Simulation summary

With DFT-r2SCAN, we obtain for rhombohedral Rh$_{4}$TiZnZr$_{2}$ (R$\bar{3}$m, no. 166) a density of 9.191 g/cm³, an average nearest-neighbor distance of 2.672 Å, an a-axis length of 4.490 Å, a lattice parameter c of 21.96 Å and an average of the 8 shortest interatomic distances from the Ti site of 2.685 Å. Calculations on trigonal Co$_{5}$Pd (P$\bar{3}$m1, no. 164) with DFT-r2SCAN yield a density of 9.530 g/cm³, an average nearest-neighbor distance of 2.478 Å, an a-axis length of 2.554 Å, a lattice parameter c of 12.37 Å and an average of the 12 shortest interatomic distances from the Co site of 2.533 Å. Calculations on tetragonal Ag$_{3}$AuIn$_{8}$ (I4/m, no. 87) with DFT-r2SCAN yield a density of 8.870 g/cm³, an average nearest-neighbor distance of 2.911 Å, an a-axis length of 9.633 Å and a lattice parameter c of 11.61 Å. With DFT-r2SCAN, we obtain for hexagonal Pd$_{3}$Sn (P6$_{3}$/mmc, no. 194) a density of 11.30 g/cm³, an average nearest-neighbor distance of 2.821 Å, an a-axis length of 5.690 Å, a lattice parameter c of 4.588 Å and an average of the 12 shortest interatomic distances from the Pd site of 2.833 Å. Calculations on Pt10InPb (Pmmm) with DFT-r2SCAN yield a density of 19.41 g/cm³, an average nearest-neighbor distance of 2.797 Å, an a-axis length of 3.948 Å, a lattice parameter b of 4.063 Å, a lattice parameter c of 12.12 Å and an average of the 12 shortest interatomic distances from the In site of 2.827 Å. Calculations on orthorhombic AsGaInP (Ima2, no. 46) with DFT-HSE06 yield a density of 4.960 g/cm³, an average nearest-neighbor distance of 2.456 Å, an a-axis length of 8.194 Å, a lattice parameter b of 8.202 Å and a lattice parameter c of 11.57 Å. With DFT-PBEsol, we obtain for Mn4Pd5 (I4/mmm) (remark: not the ground state) a density of 9.659 g/cm³, an average nearest-neighbor distance of 2.686 Å, an a-axis length of 8.334 Å, a lattice parameter c of 3.722 Å and an average of the 8 shortest interatomic distances from the Pd site of 2.711 Å. With DFT-r2SCAN, we obtain for orthorhombic Ga$_{4}$Nb$_{3}$ (Immm, no. 71) a density of 8.085 g/cm³, an average nearest-neighbor distance of 2.511 Å, an a-axis length of 3.435 Å, a lattice parameter b of 3.887 Å, a lattice parameter c of 17.16 Å and an avg. 1NN shell distance (Ga site) of 2.384 Å. Calculations on tetragonal CrRh$_{12}$Zn$_{3}$ (P4/mmm, no. 123) with DFT-PBEsol yield a density of 11.54 g/cm³, an average nearest-neighbor distance of 2.639 Å, an a-axis length of 3.755 Å, a lattice parameter c of 15.13 Å and an average of the 12 shortest interatomic distances from the Rh site of 2.662 Å. With DFT-r2SCAN, we obtain for orthorhombic GaInMn$_{4}$ (Cmmm, no. 65) a density of 8.816 g/cm³, an average nearest-neighbor distance of 2.441 Å, an a-axis length of 3.881 Å, a lattice parameter c of 3.878 Å and an average of the 14 shortest interatomic distances from the In site of 2.790 Å. Calculations on tetragonal UPdAs2 (P4/nmm, no. 129) with DFT-PBEsol yield a density of 11.32 g/cm³, an average nearest-neighbor distance of 2.742 Å, an a-axis length of 3.941 Å, a lattice parameter c of 9.336 Å and an average of the 4 shortest interatomic distances from the Pd site of 2.655 Å. With r2SCAN+rVV10, we obtain for 2H-MoS2 (P63/mmc) (at 2 GPa) a density of 5.099 g/cm³, an average nearest-neighbor distance of 2.397 Å and a closest interatomic contact involving molybdenum of 2.397 Å. As measured, MoS2 (hexagonal, P63/mmc) at ambient pressure has a density of 5060 kg/m³ (298 K). With DFT-r2SCAN, we obtain for hexagonal Ni$_{6}$PbZn (P$\bar{6}$m2, no. 187) a density of 10.54 g/cm³, an average nearest-neighbor distance of 2.503 Å, an a-axis length of 5.231 Å, a lattice parameter c of 4.155 Å and an average of the 12 shortest interatomic distances from the Pb site of 2.627 Å. With DFT-PBEsol, we obtain for cubic AgCr$_{4}$MnSe$_{8}$ (F$\bar{4}$3m, no. 216) ((001) plane strained biaxially by -1.6%) a density of 5.829 g/cm³, an average nearest-neighbor distance of 2.458 Å, a shortest Ag nearest-neighbour distance of 2.504 Å, a longest Ag bond length in the first coordination shell of 2.504 Å and a strain perpendicular to the (001) plane of 2.064 %. With DFT-r2SCAN, we obtain for rhombohedral CdS$_{2}$Se$_{2}$Zn$_{3}$ (R$\bar{3}$m, no. 166) a density of 5.954 g/cm³, an average nearest-neighbor distance of 2.613 Å, an a-axis length of 3.732 Å, a lattice parameter c of 36.81 Å and an average of the 6 shortest interatomic distances from the Zn site of 2.622 Å. With r2SCAN+D3(BJ), we obtain for monoclinic C$_{8}$H$_{7}$SbO$_{2}$ (P2$_{1}$, no. 4) a density of 2.018 g/cm³, an average nearest-neighbor distance of 1.209 Å, an a-axis length of 4.472 Å, a lattice parameter b of 7.763 Å, a lattice parameter c of 12.18 Å and a conventional unit cell angle β of 91.15 deg. With DFT-r2SCAN, we obtain for orthorhombic AlAsBi$_{4}$Ga$_{4}$ (Imm2, no. 44) a density of 6.721 g/cm³, an average nearest-neighbor distance of 2.677 Å, an a-axis length of 4.398 Å, a lattice parameter b of 4.399 Å, a lattice parameter c of 31.08 Å and an average of the 4 shortest interatomic distances from the Bi site of 2.728 Å. With DFT-r2SCAN, we obtain for Sc4Ag2NiAl (R-3m) a density of 5.325 g/cm³, an average nearest-neighbor distance of 2.789 Å, an a-axis length of 4.753 Å, a lattice parameter c of 23.02 Å and an average of the 8 shortest interatomic distances from the Ni site of 2.814 Å. With DFT-PBEsol, we obtain for monoclinic Pt$_{2}$SiZn (P2$_{1}$/m, no. 11) a density of 13.05 g/cm³, an average nearest-neighbor distance of 2.458 Å, an a-axis length of 5.478 Å, a lattice parameter b of 3.495 Å, a lattice parameter c of 6.431 Å and a conventional unit cell angle β of 90.40 deg. With DFT-PBEsol, we obtain for cubic Co$_{4}$FeZr (F$\bar{4}$3m, no. 216) ((001) plane strained biaxially by -3.6%) a density of 8.977 g/cm³, an average nearest-neighbor distance of 2.376 Å, a shortest Co nearest-neighbour distance of 2.228 Å, a longest Co bond length in the first coordination shell of 2.360 Å and a strain perpendicular to the (001) plane of 4.101 %. With DFT-r2SCAN, we obtain for rhombohedral C$_{2}$GaInSc$_{4}$ (R$\bar{3}$m, no. 166) a density of 4.521 g/cm³, an average nearest-neighbor distance of 2.493 Å, an a-axis length of 3.322 Å, a lattice parameter c of 44.76 Å and an average of the 3 shortest interatomic distances from the Sc site of 2.279 Å. Calculations on cubic BMg$_{2}$Pd$_{6}$ (Fm$\bar{3}$m, no. 225) (uniaxial [110] strain of +3%) with DFT-r2SCAN yield a density of 8.767 g/cm³, an average nearest-neighbor distance of 2.241 Å, a shortest Mg nearest-neighbour distance of 2.840 Å, a longest Mg bond length in the first coordination shell of 2.936 Å and a mean transverse strain ε$_{trans}$ of -0.977 %. Calculations on monoclinic S$_{2}$Se$_{2}$SnW (C2/m, no. 12) with r2SCAN+rVV10 yield a density of 6.269 g/cm³, an average nearest-neighbor distance of 2.501 Å, an a-axis length of 13.28 Å, a lattice parameter b of 3.503 Å, a lattice parameter c of 6.644 Å and a conventional unit cell angle β of 116.0 deg. Calculations on CuPdAu7 (P-31m) with DFT-r2SCAN yield a density of 17.12 g/cm³, an average nearest-neighbor distance of 2.801 Å, an a-axis length of 4.999 Å and a lattice parameter c of 13.88 Å.